Within PET-OMat-S (machine-learned potential), ZrRuAl in P-62m is found to have a G_Hill of 50.75 GPa, an aggregate Young's modulus Y (VRH) of 136.6 GPa, a stiffness matrix element C11 of 203.9 GPa, a stiffness matrix element C12 of 126.8 GPa, a stiffness matrix element C13 of 117.2 GPa and a stiffness matrix element C33 of 199.6 GPa.
ZrCoPt2 in I4/mmm was studied in EAM (force field), where its G_Hill equals 35.79 GPa, its aggregate Young's modulus Y (VRH) equals 100.7 GPa, its stiffness matrix element C11 equals 223.8 GPa, its stiffness matrix element C12 equals 199.3 GPa, its stiffness matrix element C13 equals 159.6 GPa and its stiffness matrix element C33 equals 181.8 GPa.
Within PET-OMAD-S (machine-learned potential), Pb2Si3Ge5 in Imm2 is found to have a G_Hill of 29.69 GPa, an aggregate Young's modulus Y (VRH) of 76.14 GPa, a highest Γ-point phonon frequency of the simulation cell of 377.0 cm^-1, a formation energy referenced to the Imm2 phases of PbSi4 and PbGe4 of -8.238 meV/atom, an isotropic Poisson ratio (VRH) of 0.282 and a longitudinal sound velocity vl (polycrystalline) of 4.118 km s⁻¹.
VZnHgGa in Pmmm was studied in PET-OMat-S (machine-learned potential), where its G_Hill equals 41.82 GPa, its aggregate Young's modulus Y (VRH) equals 111.2 GPa, its formation energy referenced to the P4/mmm phases of VZn2Ga and VHg2Ga equals 14.70 meV/atom, its isotropic Poisson ratio (VRH) equals 0.330, its longitudinal sound velocity vl (polycrystalline) equals 4.080 km s⁻¹ and its vt (polycrystal) equals 2.058 km s⁻¹.
Within PET-OMAD-S (machine-learned potential), ScTeSe in Cmcm is found to have a G_Hill of 30.43 GPa, an aggregate Young's modulus Y (VRH) of 75.12 GPa and an isotropic Poisson ratio (VRH) of 0.234.
CsCl-type H4NF was studied in r2SCAN, where its G_Hill equals 26.15 GPa, its aggregate Young's modulus Y (VRH) equals 67.74 GPa, its stiffness matrix element C11 equals 95.55 GPa, its stiffness matrix element C12 equals 34.94 GPa, its stiffness matrix element C44 equals 23.70 GPa and its isotropic Poisson ratio (VRH) equals 0.295.
Within PBEsol, Fe6BGe2 in P-62m is found to have a G_Hill of 88.84 GPa, an aggregate Young's modulus Y (VRH) of 232.0 GPa, a stiffness matrix element C11 of 318.1 GPa, a stiffness matrix element C12 of 169.2 GPa, a stiffness matrix element C13 of 148.4 GPa and a stiffness matrix element C33 of 246.6 GPa.
Within PBEsol, AgZnGaSe3 in P1 is found to have a G_Hill of 21.72 GPa, an aggregate Young's modulus Y (VRH) of 58.28 GPa, an isotropic Poisson ratio (VRH) of 0.342, a longitudinal sound velocity vl (polycrystalline) of 4.011 km s⁻¹, a vt (polycrystal) of 1.968 km s⁻¹ and a Debye temperature ΘD from the average sound velocity of 229.1 K.
Within PBEsol, MgAgInSeS2 in Cm is found to have a G_Hill of 15.06 GPa, an aggregate Young's modulus Y (VRH) of 41.53 GPa, a highest Γ-point phonon frequency of the simulation cell of 353.1 cm^-1, a formation energy referenced to the Cm phases of MgAgInSe3 and MgAgInS3 of 11.2 meV/atom, an isotropic Poisson ratio (VRH) of 0.378 and a longitudinal sound velocity vl (polycrystalline) of 4.184 km s⁻¹.
Within SevenNet-l3i5 (machine-learned potential), Y3LuW4N12 in C2 is found to have a G_Hill of 37.55 GPa, an aggregate Young's modulus Y (VRH) of 98.92 GPa, a highest Γ-point phonon frequency of the simulation cell of 960.1 cm^-1, a formation energy referenced to the C2/c phases of YWN3 and LuWN3 of -2.830 meV/atom, an isotropic Poisson ratio (VRH) of 0.317 and a longitudinal sound velocity vl (polycrystalline) of 4.442 km s⁻¹.
Within PET-OMat-S (machine-learned potential), Zr2Hf4SeS in Amm2 is found to have a G_Hill of 42.92 GPa, an aggregate Young's modulus Y (VRH) of 114.8 GPa, a highest Γ-point phonon frequency of the simulation cell of 276.4 cm^-1, a formation energy referenced to the Cmcm phases of ZrHf2S and ZrHf2Se of 4.449 meV/atom, an isotropic Poisson ratio (VRH) of 0.338 and a longitudinal sound velocity vl (polycrystalline) of 4.073 km s⁻¹.
AgZnPS4 in I-4 was studied in SevenNet-l3i5 (machine-learned potential), where its G_Hill equals 12.57 GPa, its aggregate Young's modulus Y (VRH) equals 33.82 GPa, its stiffness matrix element C11 equals 49.70 GPa, its stiffness matrix element C12 equals 23.82 GPa, its stiffness matrix element C13 equals 33.29 GPa and its stiffness matrix element C33 equals 49.27 GPa.